Calculated properties

[PBE+D3(BJ)] hexagonal MoSSe [P-6m2], at a (0001) biaxial strain of +0.8%: unit-cell parameter a = 3.236 angstrom, cell parameter along the c axis = 12.36 angstrom
[DFT-PBEsol] MgAl [R-3m]: unit-cell parameter a = 3.035 angstrom, cell parameter along the c axis = 14.40 angstrom, density = 2.224 g/cm3, mean nearest-neighbour (NN) spacing = 2.972 angstrom, shortest interatomic distance d_min = 2.972 angstrom